a-InSnTe (atomic ratio In:Sn:Te = 18:14:68) by r2SCAN+rVV10 (remark: a learned potential made the glass) -> density 5.827 g/cm³, Young's modulus 24.2 GPa, mean coordination 3.04, mean bond length 2.903 Å, formation energy -0.167 eV/atom
amorphous As38Se62 by r2SCAN+rVV10 (remark: a learned potential made the glass) -> density 4.422 g/cm³, Young's modulus 14.0 GPa, mean coordination 2.38, mean bond length 2.424 Å, formation energy -0.0307 eV/atom
a-La–Si–Ti–O (17.4 at.% La, 17 at.% Si, 1.8 at.% Ti and 63.8 at.% O) by a learned potential -> density 4.532 g/cm³, number density 68.22 atoms/nm³, mean coordination of the cations 5.689
a-In–Al–W–O (24.5 at.% In, 12.4 at.% Al, 1.9 at.% W and 61.2 at.% O) by r2SCAN+rVV10 (remark: a learned potential made the glass) -> density 5.944 g/cm³, Young's modulus 114 GPa, mean coordination of the cations 5.29, mean bond length 2.047 Å, formation energy -2.26 eV/atom
amorphous Ga18Ge9Te66S7 by r2SCAN+rVV10 (remark: a learned potential made the glass) -> density 5.227 g/cm³, Young's modulus 22.8 GPa, mean coordination 2.77, mean bond length 2.639 Å, formation energy -0.134 eV/atom
amorphous Ti51Nb32Si17 oxide by r2SCAN+rVV10 (remark: a learned potential made the glass) -> density 3.824 g/cm³, Young's modulus 90.8 GPa, mean coordination of the cations 5.23, mean bond length 1.891 Å, formation energy -3.06 eV/atom
a-In–Zn–Ge–Sn–O (17.3 at.% In, 12.1 at.% Zn, 5.6 at.% Ge, 5.2 at.% Sn and 59.8 at.% O) by r2SCAN+rVV10 (remark: a learned potential made the glass) -> density 6.169 g/cm³, Young's modulus 106 GPa, mean coordination of the cations 5.13, mean bond length 2.061 Å, formation energy -1.73 eV/atom
a-Si–Al–P–O (20.1 at.% Si, 11.1 at.% Al, 3.5 at.% P and 65.4 at.% O) by r2SCAN+rVV10 (remark: a learned potential made the glass) -> density 2.436 g/cm³, Young's modulus 79.9 GPa, mean coordination of the cations 4.05, mean bond length 1.655 Å, formation energy -2.95 eV/atom
a-GeSbSe (atomic ratio Ge:Sb:Se = 21:43:36) by r2SCAN+rVV10 (remark: a learned potential made the glass) -> density 5.400 g/cm³, Young's modulus 28.5 GPa, mean coordination 2.94, mean bond length 2.653 Å, formation energy -0.0431 eV/atom
a-Zn–Ga–O (32.6 at.% Zn, 14 at.% Ga and 53.5 at.% O) by r2SCAN+rVV10 (remark: a learned potential made the glass) -> density 5.394 g/cm³, Young's modulus 93.9 GPa, mean coordination of the cations 4.22, mean bond length 1.948 Å, formation energy -1.71 eV/atom
a-Sn–Zn–Si–O (15.3 at.% Sn, 14.9 at.% Zn, 8 at.% Si and 61.7 at.% O) by r2SCAN+rVV10 (remark: a learned potential made the glass) -> density 5.339 g/cm³, Young's modulus 105 GPa, mean coordination of the cations 4.86, mean bond length 1.964 Å, formation energy -1.97 eV/atom
a-Ga–In–Si–O (22.7 at.% Ga, 8.5 at.% In, 7.3 at.% Si and 61.5 at.% O) by r2SCAN+rVV10 (remark: a learned potential made the glass) -> density 4.998 g/cm³, Young's modulus 99.5 GPa, mean coordination of the cations 4.69, mean bond length 1.918 Å, formation energy -2.15 eV/atom
a-Hf–Ta–O (25.1 at.% Hf, 7.1 at.% Ta and 67.8 at.% O) by r2SCAN+rVV10 (remark: a learned potential made the glass) -> density 9.017 g/cm³, Young's modulus 132 GPa, mean coordination of the cations 6.34, mean bond length 2.083 Å, formation energy -3.55 eV/atom
a-InAsTeSe (atomic ratio In:As:Te:Se = 16:7:22:55) by r2SCAN+rVV10 (remark: a learned potential made the glass) -> density 5.201 g/cm³, Young's modulus 21.5 GPa, mean coordination 2.80, mean bond length 2.627 Å, formation energy -0.190 eV/atom
a-B–Si–Ca–O (24.2 at.% B, 8.7 at.% Si, 6.7 at.% Ca and 60.4 at.% O) by r2SCAN+rVV10 (remark: a learned potential made the glass) -> density 2.300 g/cm³, Young's modulus 55.0 GPa, mean coordination of the cations 3.91, mean bond length 1.725 Å, formation energy -2.78 eV/atom
a-Hf–Zr–O–N (21.2 at.% Hf, 13 at.% Zr, 60.5 at.% O and 5.3 at.% N) by r2SCAN+rVV10 (remark: a learned potential made the glass) -> density 8.118 g/cm³, Young's modulus 148 GPa, mean coordination of the cations 6.46, mean bond length 2.124 Å, formation energy -3.52 eV/atom